Calculations on HfO2:Gd (Pca2₁, 6.25% cation-site substitution, 1.56% of O sites vacant for charge balance) ((001) film at 0% biaxial strain, one quasi-random Hf30Gd2O63 cell, uniform polarization reversal through the tetragonal structure) with DFT (PBEsol) (remark: not checked against measurements) yield a polarization reversal barrier of 68.0 meV per formula unit, an energy difference between the reversed and initial states at fixed dopant positions of 20.9 meV per formula unit and a P_s along c (ΔP/2) of 49.3 μC/cm².